DFT results

When Os on Mg's site in MgO [Fm-3m] (charge +2, spin 1, about D4h symmetry, nucleus: Mg with 6 O at 2.04 to 2.17 Å, 3.04 Å from the atom with the most spin, mean of 8 alike) is calculated with HSE06 (remark: the isotropic part lacks core polarization), the smallest-magnitude principal value of the ²⁵Mg hyperfine tensor is -0.79 MHz, the ²⁵Mg principal hyperfine coupling constant of intermediate magnitude is -0.80 MHz and the largest-magnitude principal value of the ²⁵Mg hyperfine tensor is -1.36 MHz.